Simulation summary

Calculations on a Zn atom (bonded to 4 O; 3.06 Å from the defect) at an O vacancy holding one H (charge -1; as H on metal; the missing O was bonded to 1 In, 1 Ga and 1 Zn; nearest metals In at 2.0 Å, Zn at 2.0 Å, Ga at 2.0 Å, Ga at 3.0 Å and Zn at 3.7 Å) in a-InGaZnO₄ at a low density of 4.75 g/cm³ with HSE06 on r2SCAN geometries (remark: such values missed their lab check; a learned potential made the glass; it may ionize in a larger cell; metals trap two of the electrons, and in HSE06 such forms are almost never as stable as charge +1) yield an electric quadrupole interaction constant C_Q(⁶⁷Zn) of 29.1 MHz.